First-principles data

Q: What does PET-OMat-S (machine-learned potential) give for Pd substituting for Co in Fe2Co [P-6m2] (1 in 18)?
A: The substitution energy E_sub is 0.30 eV.

Task: estimate the PBEsol result for a Ti-for-Nb substitution (Ti_Nb) in Ta2NbWC3 [R3m] (1 out of 4).
Answer: substitution energy E_sub -0.71 eV